HSE06@PBE run on CuPt-ordered In2PAs (space group R3m), (11-20) surface, 4.2 Å film finished: IP = 5.61 eV
PBEsol run on orthorhombic RbO (space group Immm), (100) facet, slab thickness = 6.2 Å finished: IP = 2.02 eV
HSE06@PBE run on trigonal Ga3AlIn2N6 (space group P31m), (10-10) facet, slab thickness = 14.8 Å finished: IP = 6.27 eV
HSE06@PBE run on monoclinic Ge2SiN4 (space group P2_1/m), (010) facet, slab thickness = 6.0 Å finished: IP = 7.04 eV
PBEsol run on PbSnTe2, (110) film, about 10 Å thick ({100} on the underlying cubic axes), with Ge for the outermost Sn finished: IP = 4.57 eV
PBE run on hexagonal Li3P (space group P63/mmc), (10-10) surface, 10.9 Å film finished: IP = 3.94 eV
HSE06@PBE run on tetragonal Cd3SeTe2 (space group I-4m2), (100) facet, slab thickness = 9.0 Å finished: IP = 5.76 eV
PBEsol run on wurtzite AlP (space group P63mc), (10-10) surface, 16.7 Å film finished: IP = 5.69 eV
PBE run on rhombohedral ordered CuIn0.5Al0.5O2 (space group R-3m), (11-20) facet, slab thickness = 7.7 Å finished: IP = 4.39 eV
r2SCAN+D3(BJ) run on hexagonal GaTe (space group P63/mmc), sheet, 1 layer finished: IP = 5.51 eV; vs measured: GaTe (C2/m): ionisation energy = 4.95 eV
rSCAN run on cubic diamond (carbon), (110) facet, slab thickness 5.1 Å, H-passivated finished: IP = 3.62 eV
PBE run on rhombohedral ordered PbSe0.5Te0.5 (space group R-3m), (11-20) facet, slab thickness = 4.5 Å finished: IP = 4.79 eV
PBEsol run on ordered Hf0.5Zr0.5O2, (001)-oriented film, thickness ≈ 8 Å, indexed as {101} in the underlying tetragonal cell, Se substituted for the outermost O finished: IP = 6.46 eV
PBEsol run on R8 elemental silicon, (11-20) facet, slab thickness 16.4 Å, H-passivated finished: IP = 4.26 eV
PBE run on hafnium dioxide, (101)-oriented film, slab thickness of about 9 Å finished: IP = 6.92 eV
PBEsol run on monoclinic ordered Ge0.25Si0.75 (space group C2), (100) facet, slab thickness 6.8 Å, H-passivated finished: IP = 4.30 eV